copper ditelluride (P-3m1) was studied in r2SCAN+D4, where its formation energy per atom equals 0.00 eV atom⁻¹. PaB12 (P63/mmc) was studied in r2SCAN, where its formation energy per atom equals -0.20 eV atom⁻¹. Bi2Ti2O7 (P21) was studied in r2SCANh, where its formation energy per atom equals -2.42 eV atom⁻¹. LaReN2 (I-42d) was studied in r2SCAN, where its formation energy per atom equals -0.55 eV atom⁻¹. Na4Sr(CN2)3 (Im-3m) was studied in r2SCAN, where its formation energy per atom equals -0.68 eV atom⁻¹. Within r2SCAN, MnAg3 (Pm-3m) is found to have a formation energy per atom of 0.06 eV atom⁻¹. Within r2SCAN+rVV10, SbNOF6 (P-1) (spin polarisation off) is found to have a formation energy per atom of -1.93 eV atom⁻¹. Within r2SCAN, HfTaZnGa4Ge (P2) is found to have a formation energy per atom of -0.25 eV atom⁻¹. Within r2SCAN+rVV10, BaLaThCu3Sb4 (R3m) is found to have a formation energy per atom of -0.77 eV atom⁻¹. Sb2Te2I (I4/mmm) was studied in optB86b-vdW, where its formation energy per atom equals -0.10 eV atom⁻¹. Na2Zn9Al8 (R-3m) was studied in r2SCAN, where its formation energy per atom equals 0.00 eV atom⁻¹. Na5C4S2 (Cmcm) was studied in r2SCAN, where its formation energy per atom equals -0.65 eV atom⁻¹. Within PBEsol, Zr3AlC3 (P63/mmc) is found to have a formation energy per atom of -0.69 eV atom⁻¹. CaLaCo2H6 (Fm-3m) was studied in r2SCAN, where its formation energy per atom equals -0.45 eV atom⁻¹. Within revTPSS, BaOs2As2 (I4/mmm) is found to have a formation energy per atom of -0.35 eV atom⁻¹. Li2La3Ga2Ge3O5 (R-3m) was studied in r2SCAN, where its formation energy per atom equals -2.03 eV atom⁻¹. TaGaAl2 (I4/mmm) was studied in PBEsol, where its formation energy per atom equals -0.32 eV atom⁻¹. Within HSE06, ordered Sn0.1Ge0.5Si0.4 (I-4) is found to have a formation energy per atom of 0.04 eV atom⁻¹. Within r2SCAN, Mn3Te (Pmmn) is found to have a formation energy per atom of -0.17 eV atom⁻¹. Ir2B (P42/mnm) was studied in HSE06, where its formation energy per atom equals 0.10 eV atom⁻¹. Ba2PbTiO6 (P4mm) was studied in r2SCAN, where its formation energy per atom equals -2.65 eV atom⁻¹. Within r2SCAN, V6O7 (Fm-3m) is found to have a formation energy per atom of -2.37 eV atom⁻¹. Within r2SCAN, CsMg6Al5Te14 (P1) is found to have a formation energy per atom of -0.87 eV atom⁻¹. Within r2SCAN, Sc2GaN3 (Cmc21) is found to have a formation energy per atom of -1.47 eV atom⁻¹.